{"compound": "gaseous Pt(MeCp)Me", "system": "name: methyl(methylcyclopentadienyl)platinum", "method": "G0W0@ωB97X-D3(BJ)//ωB97X-D3(BJ)", "remark": "not checked against measurements; a ground state's spin is unsure", "binding energy of occupied level 7 (counted from the highest, with levels of like energy grouped) [eV]": 11.3, "binding energy of occupied level 8 (counted from the highest, with levels of like energy grouped) [eV]": 12.8, "binding energy of occupied level 9 (counted from the highest, with levels of like energy grouped) [eV]": 13.2, "binding energy of occupied level 10 (counted from the highest, with levels of like energy grouped) [eV]": 13.2, "binding energy of occupied level 11 (counted from the highest, with levels of like energy grouped) [eV]": 13.6, "binding energy of occupied level 12 (counted from the highest, with levels of like energy grouped) [eV]": 14.6}
{"compound": "gaseous FeCp2", "system": "name: bis(cyclopentadienyl)iron", "method": "G0W0@ωB97X-D3(BJ)//ωB97X-D3(BJ)", "remark": "not checked against measurements", "binding energy of occupied level 7 (counted from the highest, with levels of like energy grouped) [eV]": 13.7, "binding energy of occupied level 8 (counted from the highest, with levels of like energy grouped) [eV]": 13.7, "binding energy of occupied level 9 (counted from the highest, with levels of like energy grouped) [eV]": 13.9, "binding energy of occupied level 10 (counted from the highest, with levels of like energy grouped) [eV]": 17.3, "binding energy of occupied level 11 (counted from the highest, with levels of like energy grouped) [eV]": 17.6, "binding energy of occupied level 12 (counted from the highest, with levels of like energy grouped) [eV]": 17.9}
{"compound": "gaseous CF3COF", "system": "name: trifluoroacetyl fluoride", "method": "G0W0@ωB97X-D3(BJ)//ωB97X-D3(BJ)", "binding energy of occupied level 7 (counted from the highest, with levels of like energy grouped) [eV]": 18.5, "binding energy of occupied level 8 (counted from the highest, with levels of like energy grouped) [eV]": 18.8}
{"compound": "gaseous SiMe(NEt2)", "system": "name: (diethylamido)(methyl)silicon", "method": "G0W0@ωB97X-D3(BJ)//ωB97X-D3(BJ)", "binding energy of occupied level 7 (counted from the highest, with levels of like energy grouped) [eV]": 13.9, "binding energy of occupied level 8 (counted from the highest, with levels of like energy grouped) [eV]": 14.3, "binding energy of occupied level 9 (counted from the highest, with levels of like energy grouped) [eV]": 15.0, "binding energy of occupied level 10 (counted from the highest, with levels of like energy grouped) [eV]": 15.2, "binding energy of occupied level 11 (counted from the highest, with levels of like energy grouped) [eV]": 16.2, "binding energy of occupied level 12 (counted from the highest, with levels of like energy grouped) [eV]": 17.1}
{"compound": "gaseous RuH2(CO)", "system": "name: carbonyldihydridoruthenium", "method": "G0W0@ωB97X-D3(BJ)//ωB97X-D3(BJ)", "remark": "not checked against measurements", "binding energy of occupied level 7 (counted from the highest, with levels of like energy grouped) [eV]": 33.8}
{"compound": "gaseous SiH2(NHMe2)", "system": "name: (dimethylamine)dihydridosilicon", "method": "G0W0@ωB97X-D3(BJ)//ωB97X-D3(BJ)", "binding energy of occupied level 7 (counted from the highest, with levels of like energy grouped) [eV]": 16.5, "binding energy of occupied level 8 (counted from the highest, with levels of like energy grouped) [eV]": 17.7, "binding energy of occupied level 9 (counted from the highest, with levels of like energy grouped) [eV]": 18.3}
{"compound": "gaseous TiF4(CO)", "system": "name: carbonyltetrafluorotitanium", "method": "G0W0@ωB97X-D3(BJ)//ωB97X-D3(BJ)", "remark": "not checked against measurements", "binding energy of occupied level 7 (counted from the highest, with levels of like energy grouped) [eV]": 17.9, "binding energy of occupied level 8 (counted from the highest, with levels of like energy grouped) [eV]": 20.7, "binding energy of occupied level 9 (counted from the highest, with levels of like energy grouped) [eV]": 36.4, "binding energy of occupied level 10 (counted from the highest, with levels of like energy grouped) [eV]": 36.7}
{"compound": "gaseous TaCl4(NMe2)", "system": "name: tetrachloro(dimethylamido)tantalum", "method": "G0W0@ωB97X-D3(BJ)//ωB97X-D3(BJ)", "remark": "not checked against measurements", "binding energy of occupied level 7 (counted from the highest, with levels of like energy grouped) [eV]": 13.2, "binding energy of occupied level 8 (counted from the highest, with levels of like energy grouped) [eV]": 13.7, "binding energy of occupied level 9 (counted from the highest, with levels of like energy grouped) [eV]": 14.2, "binding energy of occupied level 10 (counted from the highest, with levels of like energy grouped) [eV]": 14.5, "binding energy of occupied level 11 (counted from the highest, with levels of like energy grouped) [eV]": 15.1, "binding energy of occupied level 12 (counted from the highest, with levels of like energy grouped) [eV]": 16.5}
{"compound": "gaseous Fe(C2Me2)(CO)3", "system": "name: (2-butyne)tricarbonyliron", "method": "G0W0@ωB97X-D3(BJ)//ωB97X-D3(BJ)", "remark": "not checked against measurements", "binding energy of occupied level 7 (counted from the highest, with levels of like energy grouped) [eV]": 14.6, "binding energy of occupied level 8 (counted from the highest, with levels of like energy grouped) [eV]": 14.7, "binding energy of occupied level 9 (counted from the highest, with levels of like energy grouped) [eV]": 14.9, "binding energy of occupied level 10 (counted from the highest, with levels of like energy grouped) [eV]": 14.9, "binding energy of occupied level 11 (counted from the highest, with levels of like energy grouped) [eV]": 15.6, "binding energy of occupied level 12 (counted from the highest, with levels of like energy grouped) [eV]": 15.9}
{"compound": "gaseous IrO2F2", "system": "name: difluorodioxoiridium", "method": "G0W0@ωB97X-D3(BJ)//ωB97X-D3(BJ)", "remark": "not checked against measurements", "binding energy of occupied level 7 (counted from the highest, with levels of like energy grouped) [eV]": 15.1, "binding energy of occupied level 8 (counted from the highest, with levels of like energy grouped) [eV]": 15.4, "binding energy of occupied level 9 (counted from the highest, with levels of like energy grouped) [eV]": 16.4, "binding energy of occupied level 10 (counted from the highest, with levels of like energy grouped) [eV]": 16.8, "binding energy of occupied level 11 (counted from the highest, with levels of like energy grouped) [eV]": 17.3, "binding energy of occupied level 12 (counted from the highest, with levels of like energy grouped) [eV]": 17.8}
{"compound": "gaseous GeH2(PMe3)", "system": "name: dihydrido(trimethylphosphine)germanium", "method": "G0W0@ωB97X-D3(BJ)//ωB97X-D3(BJ)", "binding energy of occupied level 7 (counted from the highest, with levels of like energy grouped) [eV]": 15.3, "binding energy of occupied level 8 (counted from the highest, with levels of like energy grouped) [eV]": 15.6, "binding energy of occupied level 9 (counted from the highest, with levels of like energy grouped) [eV]": 16.3, "binding energy of occupied level 10 (counted from the highest, with levels of like energy grouped) [eV]": 18.7}
{"compound": "gaseous Sn(dmamp)", "system": "name: (1-dimethylamino-2-methyl-2-propoxo)tin", "method": "G0W0@ωB97X-D3(BJ)//ωB97X-D3(BJ)", "remark": "not checked against measurements", "binding energy of occupied level 7 (counted from the highest, with levels of like energy grouped) [eV]": 10.1, "binding energy of occupied level 8 (counted from the highest, with levels of like energy grouped) [eV]": 11.4, "binding energy of occupied level 9 (counted from the highest, with levels of like energy grouped) [eV]": 11.7, "binding energy of occupied level 10 (counted from the highest, with levels of like energy grouped) [eV]": 12.3, "binding energy of occupied level 11 (counted from the highest, with levels of like energy grouped) [eV]": 12.3, "binding energy of occupied level 12 (counted from the highest, with levels of like energy grouped) [eV]": 13.0}
{"compound": "gaseous InCl2(NH3)", "system": "name: amminedichloroindium", "method": "G0W0@ωB97X-D3(BJ)//ωB97X-D3(BJ)", "remark": "not checked against measurements", "binding energy of occupied level 7 (counted from the highest, with levels of like energy grouped) [eV]": 12.3, "binding energy of occupied level 8 (counted from the highest, with levels of like energy grouped) [eV]": 12.7, "binding energy of occupied level 9 (counted from the highest, with levels of like energy grouped) [eV]": 14.7, "binding energy of occupied level 10 (counted from the highest, with levels of like energy grouped) [eV]": 15.0, "binding energy of occupied level 11 (counted from the highest, with levels of like energy grouped) [eV]": 18.6, "binding energy of occupied level 12 (counted from the highest, with levels of like energy grouped) [eV]": 23.4}
{"compound": "gaseous TaF(NH2)", "system": "name: amidofluorotantalum", "method": "G0W0@ωB97X-D3(BJ)//ωB97X-D3(BJ)", "remark": "not checked against measurements; a ground state's spin is unsure", "binding energy of occupied level 7 (counted from the highest, with levels of like energy grouped) [eV]": 15.9, "binding energy of occupied level 8 (counted from the highest, with levels of like energy grouped) [eV]": 17.3, "binding energy of occupied level 9 (counted from the highest, with levels of like energy grouped) [eV]": 26.7, "binding energy of occupied level 10 (counted from the highest, with levels of like energy grouped) [eV]": 35.4}
{"compound": "gaseous MnCp(CO)(OH2)", "system": "name: aqua(carbonyl)(cyclopentadienyl)manganese", "method": "G0W0@ωB97X-D3(BJ)//ωB97X-D3(BJ)", "remark": "not checked against measurements; a ground state's spin is unsure", "binding energy of occupied level 7 (counted from the highest, with levels of like energy grouped) [eV]": 10.1, "binding energy of occupied level 8 (counted from the highest, with levels of like energy grouped) [eV]": 10.4, "binding energy of occupied level 9 (counted from the highest, with levels of like energy grouped) [eV]": 12.8, "binding energy of occupied level 10 (counted from the highest, with levels of like energy grouped) [eV]": 13.3, "binding energy of occupied level 11 (counted from the highest, with levels of like energy grouped) [eV]": 13.4, "binding energy of occupied level 12 (counted from the highest, with levels of like energy grouped) [eV]": 13.9}
{"compound": "gaseous ZrI4", "system": "name: zirconium tetraiodide", "method": "G0W0@ωB97X-D3(BJ)//ωB97X-D3(BJ)", "remark": "not checked against measurements", "binding energy of occupied level 7 (counted from the highest, with levels of like energy grouped) [eV]": 21.1, "binding energy of occupied level 8 (counted from the highest, with levels of like energy grouped) [eV]": 38.2}
{"compound": "gaseous SeMe", "system": "name: methylselenium", "method": "G0W0@ωB97X-D3(BJ)//ωB97X-D3(BJ)", "remark": "not checked against measurements", "binding energy of occupied level 7 (counted from the highest, with levels of like energy grouped) [eV]": 15.3, "binding energy of occupied level 8 (counted from the highest, with levels of like energy grouped) [eV]": 19.7, "binding energy of occupied level 9 (counted from the highest, with levels of like energy grouped) [eV]": 20.6, "binding energy of occupied level 10 (counted from the highest, with levels of like energy grouped) [eV]": 24.0, "binding energy of occupied level 11 (counted from the highest, with levels of like energy grouped) [eV]": 24.3}
{"compound": "gaseous GaMeEt", "system": "name: ethyl(methyl)gallium", "method": "G0W0@ωB97X-D3(BJ)//ωB97X-D3(BJ)", "remark": "not checked against measurements", "binding energy of occupied level 7 (counted from the highest, with levels of like energy grouped) [eV]": 13.4, "binding energy of occupied level 8 (counted from the highest, with levels of like energy grouped) [eV]": 13.9, "binding energy of occupied level 9 (counted from the highest, with levels of like energy grouped) [eV]": 14.6, "binding energy of occupied level 10 (counted from the highest, with levels of like energy grouped) [eV]": 15.2, "binding energy of occupied level 11 (counted from the highest, with levels of like energy grouped) [eV]": 20.0, "binding energy of occupied level 12 (counted from the highest, with levels of like energy grouped) [eV]": 21.9}
{"compound": "gaseous SiHF2Cl", "system": "name: chlorodifluorosilane", "method": "G0W0@ωB97X-D3(BJ)//ωB97X-D3(BJ)", "binding energy of occupied level 7 (counted from the highest, with levels of like energy grouped) [eV]": 17.6, "binding energy of occupied level 8 (counted from the highest, with levels of like energy grouped) [eV]": 18.3}
{"compound": "gaseous CH3CHF2", "system": "name: 1,1-difluoroethane", "method": "G0W0@ωB97X-D3(BJ)//ωB97X-D3(BJ)", "binding energy of occupied level 7 (counted from the highest, with levels of like energy grouped) [eV]": 17.7, "binding energy of occupied level 8 (counted from the highest, with levels of like energy grouped) [eV]": 18.8, "binding energy of occupied level 9 (counted from the highest, with levels of like energy grouped) [eV]": 19.1}